formula	symmetry	case	functional	remark	formation energy per atom [eV per atom]
LiBaGaF6	P-31c	-	SevenNet-0+D3(BJ) (machine-learned potential)	-	-3.19
MoTaHfC3	P-3m1	33% unlike-species pairs, P-3m1 ordering	r2SCAN meta-GGA	-	-0.63
Mo3Co3Ge2Si	P-6	-	LAK	doubtful: it includes the strain energy of another functional's geometry	0.01
Mg2HfSnO6	I4/m	-	DFT (PBEsol)	-	-2.43